DFT results

Crystal & Symmetry & Case & Functional & Result \\
\hline
Sr$_{2}$PdO$_{4}$ & Pbam & (010)-oriented surface, 4.9 Å slab & DFT (r2SCAN) & valence band maximum below the vacuum level 3.7 eV \\
ZnSnO$_{3}$ & Pnma & - & MACE-MPA-0 (machine-learned potential) & average volume per atom 11 Å3/atom \\